{"compound": "otherwise Cl-covered Si(001)-2×1", "system": "reaction SiHCl3(g) → SiCl3* + H* (dissociative adsorption) at the two atoms of one dimer (bare Si and bare Si), 2.36 nm² cell", "method": "rev-vdW-DF2//r2SCAN+rVV10", "remark": "r2SCAN+rVV10 missed its lab check on barriers", "E_a (from the adsorbed state) [eV]": 0.73, "barrier height measured from the separated reactants [eV]": 0.07, "backward energy barrier [eV]": 2.13, "maximum cumulative rise in energy from any state to a later one on the reaction profile, net of any dips [eV]": 0.73}
{"compound": "SiOCH, modeled as methylated amorphous SiO₂ with 2.8 Si-CH₃ and 1.4 OH per nm²", "system": "reaction O-H* + SiMe2(C2H4CF3)(NMe2) → O-SiMe2(C2H4CF3)* + HNMe2 (SiMe2(C2H4CF3)(NMe2) = (dimethylamino)dimethyl(3,3,3-trifluoropropyl)silane), 1.45 nm² supercell", "method": "r2SCAN+rVV10", "remark": "this method missed its lab check on barriers; one patch of a glass that a learned potential made; the slab may have a lower form", "E_a from the adsorbed state [eV]": 0.51, "energy of the transition state with respect to the separated reactants [eV]": -0.42}